rhombohedral NH₄PbF₃ [R3c] by HSE06 with spin-orbit coupling → linear coefficient of the conduction edge's spin splitting in HSE06 1.12 eV Å, overall share of the conduction edge's spins on one axis in HSE06 50 %, excess of the least direct gap over the band gap with spin-orbit coupling in HSE06 0.03 eV, overall share of the valence edge's spins on one axis in HSE06 50 %, valley splitting of the valence edge in HSE06 0.000 meV, share of Rashba's pattern in the conduction edge's spins in HSE06 100 %
trigonal Pb(CN)I [P3m1] by HSE06 with spin-orbit coupling → linear coefficient of the conduction edge's spin splitting in HSE06 0.72 eV Å, overall share of the conduction edge's spins on one axis in HSE06 50 %, excess of the least direct gap over the band gap with spin-orbit coupling in HSE06 0.01 eV, overall share of the valence edge's spins on one axis in HSE06 50 %, valley splitting of the valence edge in HSE06 0.000 meV, share of Rashba's pattern in the conduction edge's spins in HSE06 100 %
rhombohedral rubidium lead fluoride RbPbF₃ [R3c] by HSE06 with spin-orbit coupling → linear coefficient of the conduction edge's spin splitting in HSE06 1.35 eV Å, overall share of the conduction edge's spins on one axis in HSE06 50 %, excess of the least direct gap over the band gap with spin-orbit coupling in HSE06 0.04 eV, overall share of the valence edge's spins on one axis in HSE06 50 %, valley splitting of the valence edge in HSE06 0.000 meV, share of Rashba's pattern in the conduction edge's spins in HSE06 100 %
trigonal TlBaPbBiAsF₅ [P3m1] by HSE06 with spin-orbit coupling → linear coefficient of the conduction edge's spin splitting in HSE06 2.51 eV Å, overall share of the conduction edge's spins on one axis in HSE06 50 %, excess of the least direct gap over the band gap with spin-orbit coupling in HSE06 0.00 eV, overall share of the valence edge's spins on one axis in HSE06 50 %, valley splitting of the valence edge in HSE06 0.000 meV, share of Rashba's pattern in the conduction edge's spins in HSE06 100 %
tetragonal cesium lead fluoride CsPbF₃ [P4mm] by HSE06 with spin-orbit coupling → linear coefficient of the conduction edge's spin splitting in HSE06 1.40 eV Å, overall share of the conduction edge's spins on one axis in HSE06 50 %, excess of the least direct gap over the band gap with spin-orbit coupling in HSE06 0.01 eV, overall share of the valence edge's spins on one axis in HSE06 50 %, valley splitting of the valence edge in HSE06 0.000 meV, share of Rashba's pattern in the conduction edge's spins in HSE06 100 %
rhombohedral ordered Sn₀.₅Ge₀.₅Te₀.₅S₀.₅ [R3m] by HSE06 with spin-orbit coupling → linear coefficient of the conduction edge's spin splitting in HSE06 0.98 eV Å, overall share of the conduction edge's spins on one axis in HSE06 39 %, excess of the least direct gap over the band gap with spin-orbit coupling in HSE06 0.14 eV, overall share of the valence edge's spins on one axis in HSE06 50 %, valley splitting of the valence edge in HSE06 0.000 meV, share of Rashba's pattern in the conduction edge's spins in HSE06 78 %
triclinic PbAl₉P₉Te₂S₃₆ [P1] by HSE06 with spin-orbit coupling → linear coefficient of the conduction edge's spin splitting in HSE06 1.17 eV Å, overall share of the conduction edge's spins on one axis in HSE06 100 %, excess of the least direct gap over the band gap with spin-orbit coupling in HSE06 0.17 eV, overall share of the valence edge's spins on one axis in HSE06 92 %, share of Rashba's pattern in the conduction edge's spins in HSE06 45 %, share of Rashba's pattern in the valence edge's spins in HSE06 34 %